DFT results

cubic MgZrIrAl (F$\bar{4}$3m) by DFT-r2SCAN (remark: signs depend on the cell's orientation) → ionic contribution to the electro-optic coefficient r$_{41}$ -0.52 pm/V
cinnabar HgTe by r2SCAN and r2SCAN+rVV10 (remark: signs depend on the cell's orientation) → ionic contribution to the electro-optic coefficient r$_{11}$ 2.18 pm/V, ionic contribution to the electro-optic coefficient r$_{41}$ -2.15 pm/V
HgAl2Te4 (I-4) by r2SCAN and r2SCAN+rVV10 (remark: signs depend on the cell's orientation) → ionic contribution to the electro-optic coefficient r$_{41}$ -2.02 pm/V, ionic contribution to the electro-optic coefficient r$_{63}$ -1.22 pm/V, ionic contribution to the electro-optic coefficient r$_{51}$ -0.01 pm/V, ionic contribution to the electro-optic coefficient r$_{13}$ -0.20 pm/V
tetragonal Ba$_{4}$Sb$_{2}$O (I4mm) by r2SCAN and r2SCAN+rVV10 (remark: signs depend on the cell's orientation) → ionic contribution to the electro-optic coefficient r$_{33}$ -2.64 pm/V, ionic contribution to the electro-optic coefficient r$_{51}$ 3.15 pm/V, ionic contribution to the electro-optic coefficient r$_{13}$ 1.82 pm/V
chalcopyrite BeSnN$_{2}$ by DFT-r2SCAN (remark: signs depend on the cell's orientation) → ionic contribution to the electro-optic coefficient r$_{41}$ 1.36 pm/V, ionic contribution to the electro-optic coefficient r$_{63}$ 1.04 pm/V
tetragonal ordered Hf$_{0.75}$Zr$_{0.25}$O$_{2}$ (I$\bar{4}$2m) by DFT-r2SCAN (remark: signs depend on the cell's orientation) → ionic contribution to the electro-optic coefficient r$_{41}$ -0.26 pm/V, ionic contribution to the electro-optic coefficient r$_{63}$ -0.25 pm/V
tetragonal Ag$_{2}$HgI$_{4}$ by r2SCAN and r2SCAN+rVV10 (remark: signs depend on the cell's orientation) → ionic contribution to the electro-optic coefficient r$_{41}$ -8.74 pm/V, ionic contribution to the electro-optic coefficient r$_{63}$ -5.71 pm/V, ionic contribution to the electro-optic coefficient r$_{51}$ 0.80 pm/V, ionic contribution to the electro-optic coefficient r$_{13}$ 0.51 pm/V
hexagonal MoS$_{2}$ (P$\bar{6}$m2) by r2SCAN and r2SCAN+rVV10 (remark: signs depend on the cell's orientation) → ionic contribution to the electro-optic coefficient r$_{22}$ -0.03 pm/V
tetragonal Y$_{2}$Ge$_{2}$O$_{7}$ by DFT-r2SCAN (remark: signs depend on the cell's orientation) → ionic contribution to the electro-optic coefficient r$_{41}$ -0.03 pm/V
tetragonal CuGaSnSe$_{4}$ (I$\bar{4}$) by r2SCAN and r2SCAN+rVV10 (remark: signs depend on the cell's orientation) → ionic contribution to the electro-optic coefficient r$_{41}$ 0.83 pm/V, ionic contribution to the electro-optic coefficient r$_{63}$ -0.05 pm/V, ionic contribution to the electro-optic coefficient r$_{51}$ -0.20 pm/V, ionic contribution to the electro-optic coefficient r$_{13}$ 0.12 pm/V
triclinic GaPOS$_{3}$ (P1) by DFT-r2SCAN (remark: signs depend on the cell's orientation) → ionic contribution to the electro-optic coefficient r$_{52}$ -1.47 pm/V, ionic contribution to the electro-optic coefficient r$_{41}$ -0.66 pm/V, ionic contribution to the electro-optic coefficient r$_{63}$ -0.61 pm/V, ionic contribution to the electro-optic coefficient r$_{22}$ -0.37 pm/V, ionic contribution to the electro-optic coefficient r$_{51}$ -0.44 pm/V, ionic contribution to the electro-optic coefficient r$_{23}$ 0.34 pm/V
rhombohedral ordered Ba$_{1.5}$Sr$_{0.5}$ZnWO$_{6}$ (R3m) by DFT-r2SCAN (remark: signs depend on the cell's orientation) → ionic contribution to the electro-optic coefficient r$_{22}$ 0.64 pm/V, ionic contribution to the electro-optic coefficient r$_{33}$ -0.60 pm/V, ionic contribution to the electro-optic coefficient r$_{51}$ 0.55 pm/V, ionic contribution to the electro-optic coefficient r$_{13}$ 0.35 pm/V